First-principles data

NaLiGa2S4 [I-4] / PBEsol (remark: doubtful: the cell and its end members may not have kept one structure) / ΔE_mix vs. I-42d NaGaS2 and I-42d LiGaS2: 18.45 meV/atom